Computed values

[LAK on r²SCAN geometries] a-InGaZnO4, O atom (bonded to 2 In and 2 Zn; 3.67 Å from the defect) at interstitial H (charge -1; as H on metal; nearest metals Zn at 1.7 Å, In at 1.8 Å, Zn at 2.8 Å, In at 2.8 Å and Ga at 2.9 Å) (remark: such values missed their lab check; a learned potential made the glass; usually not the lowest form at this charge): ¹⁷O quadrupolar coupling constant C_Q = -2.94 MHz